Task: estimate the mTASK result for alpha-N (space group Pa-3) (remark: doubtful: the differences between the cells may be largely numerical noise or rounding).
Answer: CBM effective mass 2.49 m0